- amorphous InGaZnO4 quenched at 3 K/ps, O atom (bonded to 1 In, 1 Ga and 2 Zn at 1.84 to 2.20 Å), pristine, quenched model 8: LAK on r2SCAN geometries (remark: such values missed their lab check; a learned potential made the glass) ¹⁷O NMR quadrupolar coupling parameter C_Q 3.64 MHz